DFT results

With GW (G0W0 from PBE), we obtain for rock-salt cesium chloride a theoretical electronic band gap of 7.57 eV. Measurements on CsCl (Pm-3m) find a band gap of 8.3 eV.